Computed values

[RPBE//rev-vdW-DF2] SiH2I on Si-terminated NbSi2(10-12) (remark: the same calculation in rev-vdW-DF2 missed its lab check; a bond is so stretched that an adsorbate may be little more than its pieces): formation energy (against SiH4(g), HI(g) and H2(g)) = -1.18 eV
[r²SCAN+rVV10//rev-vdW-DF2] MoN(PF3)* on the Mo/N-terminated β-Mo2N(001) surface (remark: the same calculation in rev-vdW-DF2 missed its lab check): formation energy (against Mo(s), HF(g), PH3(g), NH3(g) and H2(g)) = -1.79 eV
[r²SCAN+rVV10//rev-vdW-DF2] PO* on Co(0001) (remark: the same calculation in rev-vdW-DF2 missed its lab check): formation energy (against H2O(g), PH3(g) and H2(g)) = -1.19 eV
[r2SCAN] amorphous gallium zinc oxide (5:1 Ga:Zn) with one O replaced by F, O site, pre-defect bonds to Ga of 1.83/1.84/1.92 Å, EF = EC, vs. ½F2 and ½O2 (remark: a learned potential made the glass; not checked against measurements; one site in one model): formation energy (charge +1) = 0.73 eV
[DD-PBE0] one F atom replacing one O atom in a-InGaZnO4 cooled at a rate of 270 K ps⁻¹, O site with Ga–O = 1.89 Å and Zn–O = 2.04, 2.04, 2.10 Å before defect formation, EF = E_CBM, chemical potentials from ½F2 and ½O2 (remark: a learned potential made the glass; not checked against measurements; one site in one model; may include the glass's own relaxation; includes a lasting rearrangement of the glass): formation energy (charge -1) = -0.25 eV
[rev-vdW-DF2] atomic N adsorbed on Rh(111) precovered with 6.0 NH per nm², 1.01 nm² cell (remark: this method missed its lab check on clean surfaces; the layer rearranges into a higher form than its reference, and a lower one may exist): formation energy (against NH3(g) and H2(g)) = 0.93 eV, change in adsorption energy from the clean surface (positive if weaker) = 0.58 eV
[rev-vdW-DF2] adsorbed CH3CH2CH2 on silicon-terminated MoSi2(10-11) (hexagonal polymorph) (remark: this method missed its lab check): formation energy (against CH4(g) and H2(g)) = 1.16 eV
[optB88-vdW//rev-vdW-DF2] cyclo[C(CHCH3)CHCHCHCHCH] adsorbed on Ru(0001) precovered with 2.0 CN per nm², lateral cell area: 1.02 nm² (remark: the same calculation in rev-vdW-DF2 missed its lab check on clean surfaces): formation energy (against CH4(g) and H2(g)) = 4.83 eV, change in adsorption energy from the clean surface (positive if weaker) = -0.22 eV
[HISS] amorphous indium zinc oxide (2:1 In:Zn) with one O replaced by Cl, O site, originally CN = 4 with r(O–Zn) = 2.07, 2.10 Å and r(O–In) = 2.17, 2.32 Å, EC − EF = 0, w.r.t. ½Cl2 and ½O2 (remark: a learned potential made the glass; not checked against measurements; one site in one model; includes a lasting rearrangement of the glass): formation energy (charge -1) = 3.28 eV
[r2SCAN] interstitial H near the interface of pseudomorphic Al0.25Ga0.75N on GaN(0001), 2.5 Å into the Al0.25Ga0.75N from interface 1, the Ga face, (0001), of GaN against Al0.25Ga0.75N, bonded to 1 N at charge +1, bonded to 3 Ga at charge -1, Fermi level at the VBM of GaN, against H2 molecules (remark: one site in one model; not checked against measurements): formation energy (charge +1) = 0.06 eV, formation energy (charge 0) = 2.92 eV, formation energy (charge -1) = 4.29 eV
[HSE06] N_O defect in a-In-Ga-Zn-O with a cation ratio of In:Ga:Zn = 1:3:2, O site, pre-defect bonds 1.82/1.83 Å to Ga and 1.99 Å to Zn, EF = EC, vs. ½N2 and ½O2 (remark: a learned potential made the glass; not checked against measurements, and a related check on crystals missed; one site in one model): formation energy (charge +1) = 5.97 eV, formation energy (charge -1) = 3.51 eV
[optB88-vdW//rev-vdW-DF2] CH2CHCH on Si-terminated NiSi2(111) (remark: the same calculation in rev-vdW-DF2 missed its lab check): formation energy (against CH4(g) and H2(g)) = 2.64 eV
[HSE06] O vacancy near the o-Hf0.5Zr0.5O2(100)/a-SiO2 interface, 4.5 Å into the orthorhombic Hf0.5Zr0.5O2 from interface 2, at a site bonded to 1 Hf + 2 Zr, Fermi level at the VBM of orthorhombic Hf0.5Zr0.5O2, against O2 molecules (remark: one site in one model; not checked against measurements): formation energy (charge +2) = -1.19 eV, formation energy (charge +1) = 2.48 eV, formation energy (charge 0) = 6.51 eV, formation energy (charge -1) = 11.62 eV, formation energy (charge -2) = 16.71 eV
[RPBE//rev-vdW-DF2] Ti(CH3CH(CH2)CH3)Cl3 adsorbed on the Al-terminated Al3Ti(110) surface (remark: the same calculation in rev-vdW-DF2 missed its lab check): formation energy (against Ti(s), CH4(g), HCl(g) and H2(g)) = -0.99 eV
[RPBE//rev-vdW-DF2] SiHCl on Si-terminated RhSi(011) in the MnP structure, indexed with b < a < c (remark: the same calculation in rev-vdW-DF2 missed its lab check): formation energy (against SiH4(g), HCl(g) and H2(g)) = -1.27 eV
[rev-vdW-DF2] atomically adsorbed cobalt on Cl-covered CoSi2(111) (Si-terminated, initial Cl coverage 8.1 per nm²), lateral cell area: 1.12 nm² (remark: this method missed its lab check on clean surfaces; the surface itself rearranges): formation energy (against Co(s)) = 0.36 eV, change in adsorption energy from the clean surface (positive if weaker) = 0.60 eV